Relaxed structures from a DFT study of gaseous WOCl4(py); name: tetrachlorooxo(pyridine)tungsten

They can include metastable forms and fragments. An ion may have rearranged or come apart. Learned potentials proposed many of the starting structures.

The neutral form of WOCl4(py) (5 C, 4 Cl, 5 H, 1 N, 1 O and 1 W atoms, singlet), relaxed in ωB97X-D3(BJ):
17
pbc="F F F"
W 1.966 1.287 -1.099
O 3.229 2.115 -1.808
Cl 0.396 2.974 -1.139
Cl 2.417 1.812 1.1
Cl 1.021 0.432 -3.019
Cl 3.029 -0.732 -0.768
C -0.627 0.643 0.899
C -1.689 -0.009 1.514
C -2 -1.308 1.116
C -1.232 -1.902 0.117
C -0.187 -1.175 -0.444
N 0.111 0.073 -0.063
H -0.351 1.66 1.182
H -2.259 0.502 2.293
H -2.83 -1.85 1.579
H -1.432 -2.917 -0.232
H 0.438 -1.604 -1.228

The cation of WOCl4(py) (5 C, 4 Cl, 5 H, 1 N, 1 O and 1 W atoms, charge +1, doublet), relaxed in ωB97X-D3(BJ):
17
pbc="F F F"
W 1.621 -0.52 1.704
O 0.578 -1.64 2.358
Cl 1.04 1.409 2.654
Cl 3.459 -0.908 2.886
Cl 3.103 0.686 -0.046
Cl 2.41 -1.781 -0.138
C -0.09 1.191 -0.355
C -1.082 1.47 -1.282
C -1.968 0.457 -1.651
C -1.829 -0.803 -1.068
C -0.814 -1.009 -0.148
N 0.046 -0.028 0.201
H 0.615 1.96 -0.041
H -1.153 2.474 -1.705
H -2.76 0.649 -2.38
H -2.5 -1.627 -1.318
H -0.676 -1.98 0.329

The anion of WOCl4(py) (5 C, 4 Cl, 5 H, 1 N, 1 O and 1 W atoms, charge -1, doublet), relaxed in ωB97X-D3(BJ):
17
pbc="F F F"
W 2.01 1.309 -1.117
O 3.286 2.134 -1.825
Cl 0.353 3.021 -1.134
Cl 2.416 1.823 1.175
Cl 0.988 0.394 -3.066
Cl 3.051 -0.805 -0.755
C -0.628 0.642 0.898
C -1.696 -0.008 1.514
C -2.01 -1.307 1.115
C -1.24 -1.902 0.117
C -0.19 -1.176 -0.442
N 0.106 0.068 -0.058
H -0.338 1.658 1.17
H -2.267 0.505 2.291
H -2.842 -1.847 1.576
H -1.443 -2.918 -0.232
H 0.444 -1.591 -1.227

The neutral form of WOCl3(py) (5 C, 3 Cl, 5 H, 1 N, 1 O and 1 W atoms, doublet), relaxed in ωB97X-D3(BJ):
16
pbc="F F F"
W 0.338 1.319 2.104
O 1.233 2.511 1.341
Cl 0.298 2.035 4.296
Cl 1.539 -0.558 2.71
Cl -1.952 1.579 1.951
C 0.618 0.625 -0.921
C 0.473 -0.061 -2.12
C -0.276 -1.237 -2.139
C -0.854 -1.685 -0.951
C -0.662 -0.944 0.207
N 0.06 0.187 0.218
H 1.193 1.55 -0.849
H 0.944 0.33 -3.024
H -0.408 -1.798 -3.068
H -1.449 -2.599 -0.914
H -1.094 -1.256 1.159

The cation of WOCl3(py) (5 C, 3 Cl, 5 H, 1 N, 1 O and 1 W atoms, charge +1, singlet), relaxed in ωB97X-D3(BJ):
16
pbc="F F F"
W 0.321 1.286 2.145
O 1.206 2.455 1.369
Cl 0.301 1.99 4.253
Cl 1.603 -0.497 2.583
Cl -1.869 1.636 1.841
C 0.603 0.634 -0.892
C 0.455 -0.041 -2.096
C -0.285 -1.222 -2.123
C -0.855 -1.691 -0.936
C -0.666 -0.966 0.227
N 0.049 0.176 0.246
H 1.174 1.561 -0.826
H 0.919 0.364 -2.998
H -0.418 -1.773 -3.058
H -1.443 -2.611 -0.909
H -1.095 -1.3 1.175

The anion of WOCl3(py) (5 C, 3 Cl, 5 H, 1 N, 1 O and 1 W atoms, charge -1, singlet), relaxed in ωB97X-D3(BJ):
16
pbc="F F F"
W 1.113 -0.291 -2.125
O 1.264 1.345 -2.512
Cl -0.911 -1.36 -2.756
Cl 2.84 -1.245 -0.802
Cl 2.133 -1.382 -4.017
C -0.219 -1.006 0.469
C -0.86 -0.846 1.693
C -1.141 0.432 2.169
C -0.752 1.516 1.368
C -0.117 1.291 0.16
N 0.156 0.042 -0.305
H 0.011 -1.998 0.078
H -1.134 -1.738 2.263
H -1.645 0.586 3.127
H -0.939 2.547 1.679
H 0.201 2.106 -0.49
